Compound  Space group  Case  Functional  Result
monoclinic W3MoSe2Te6  Pm, No. 6  -1.5% (001) biaxial strain  rev-vdW-DF2  average volume per atom 24 Å³ per atom
C  -  sheet, +2% uniaxial strain in its plane, at right angles to a shortest lattice vector  AM05  total energy per atom referenced to zero strain 10.73 meV per atom; uniaxial stress as force per unit width (positive for tension) 6.643 N/m